Computed values

Mn2Mg2CsAs3 in P4mm; r2SCAN+rVV10; magnetic moment 0.0 μ_B/atom
NaTe3 in P-3c1; r2SCAN+rVV10; E_form -0.5 eV/atom [measured: formation enthalpy -50.3 kcal/mol (298 K)]
Cs4AuSbCl10 in P4/mmm; HSE06; theoretical E_g 0.4 eV
GdOs3BeB in P63/mmc; r2SCAN; crystal density 14.93 g/cc; formation energy with respect to competing phases 178 meV/atom; cohesive energy per atom 6.58 eV/atom; total density of states (TDOS) at E_F 0.71 per eV per atom
HgCuCsSe2 in I-4m2; r2SCAN+rVV10; E_form -0.6 eV/atom
Zn2Ir4CaGe2 in I4mm; r2SCAN; magnetic moment 0.0 μ_B/atom
TaTl4S4I in P63; HSE06; theoretical direct band gap 2.80 eV
Ni2CoSn in Cmcm; PBEsol; magnetic moment 0.0 μ_B/atom
Ba3WO9B2 in R3m; r2SCAN; E_form -2.9 eV/atom
LiCu2PS4 in Pmn21; r2SCAN; E_form -0.6 eV/atom
Ge2As4Te3 in P-3m1; r2SCAN+D4; V/N 26 A^3/atom
ordered LiGa0.5Al0.5O2 in Pmn21; HSE06; theoretical E_g 5.7 eV